Computed values

Q: What does DFT (r2SCAN) give for monoclinic Sc$_{6}$Si$_{2}$BiSe$_{3}$ in C2/m?
A: The V$_{zz}$(Si) is -0.46 ×10²¹ V/m², the Si-site field-gradient asymmetry parameter is 0.00, the V$_{zz}$(Bi) is -4.06 ×10²¹ V/m², the Bi-site field-gradient asymmetry parameter is 0.51, the magnitude of C$_{Q}$(Bi) is 41.4 MHz and the highest Bi NQR frequency is 6.76 MHz.

Task: estimate the r2SCAN+U result for Ag2Ni2SbO6 in C2/m.
Answer: V$_{zz}$(Ag) -17.6 ×10²¹ V/m², Ag-site field-gradient asymmetry parameter 0.08, V$_{zz}$(Ni) 0.41 ×10²¹ V/m², Ni-site field-gradient asymmetry parameter 0.41, magnitude of C$_{Q}$(Ni) 1.60 MHz and highest Ni NQR frequency 0.821 MHz

Q: What does DFT (r2SCAN) give for YFeSi2 in P21/m?
A: The V$_{zz}$(Y) is 2.55 ×10²¹ V/m², the Y-site field-gradient asymmetry parameter is 0.40, the V$_{zz}$(Fe) is 3.71 ×10²¹ V/m² and the Fe-site field-gradient asymmetry parameter is 0.86.

Task: estimate the r2SCAN+U result for orthorhombic RbMoF$_{6}$ (rubidium molybdenum fluoride) in Immm.
Answer: V$_{zz}$(Rb) -1.34 ×10²¹ V/m², Rb-site field-gradient asymmetry parameter 0.29, magnitude of C$_{Q}$(Rb) 4.32 MHz, highest Rb NQR frequency 2.19 MHz, V$_{zz}$(Mo) 17.5 ×10²¹ V/m² and Mo-site field-gradient asymmetry parameter 0.06